Simulation summary

chalcopyrite InGaSb2 by PET-MAD-S 1.6 (machine-learned potential) → heat of formation -0.23 eV/atom
tetragonal LaYSn2 (space group #123) by PET-OMat-S (machine-learned potential) (remark: without LO-TO splitting) → top zone-centre optical mode 134 cm⁻¹